First-principles data

compound  symmetry  case  method  remark  surface energy σ [J/m2]
hexagonal Sc<sub>3</sub>Pt<sub>2</sub>Sn<sub>3</sub>  P-62m  (10-10) facet, 6.4 Å thick film  GGA-PBEsol  -  1.5
orthorhombic MgV<sub>5</sub>Ru<sub>6</sub>  Immm  (0 0 1) facet, 12.6 Å thick film  GGA-PBEsol  -  2.9
tetragonal NbMo<sub>4</sub>Cr  P4/mmm  (1 0 1) facet, 11.8 Å thick film  vdW-DF3-opt1  doubtful: it includes the strain energy of another functional's geometry  3.3
VB  I41/amd  (110) surface, 4.2 Å film  r²SCAN  -  3.5